Computed values

MgO [Fm-3m], Pd on Mg's site, charge 0, spin 1, about Oh symmetry, nucleus: Mg with 6 O at 2.04 to 2.11 Å, 4.24 Å from the atom with the most spin, mean of 6 alike
functional: HSE
remark: the isotropic part lacks core polarization
²⁵Mg A-tensor eigenvalue closest to zero: -1.51 MHz
²⁵Mg A-tensor eigenvalue ranked second by absolute value: -1.51 MHz
principal value of A(²⁵Mg) with the greatest magnitude: -2.23 MHz

cubic diamond (C), Va_C–Be_C center, M_tot = 1 μ_B at q = -1, M_tot = 2 μ_B at q = -2
functional: r²SCAN
remark: such values missed their lab check
reorganisation energy λ for q = -1, starting at the q = -2 equilibrium geometry: 0.09 eV
Huang–Rhys factor on the q = -1 potential energy surface, starting from the q = -2 structure: 1.8
effective vibrational energy ħΩ of the charge -1 state along the -1/-2 configuration coordinate: 52 meV
reorganisation energy λ for q = -2, starting at the q = -1 equilibrium geometry: 0.12 eV
Huang–Rhys factor on the q = -2 potential energy surface, starting from the q = -1 structure: 1.9
effective vibrational energy ħΩ of the charge -2 state along the -1/-2 configuration coordinate: 61 meV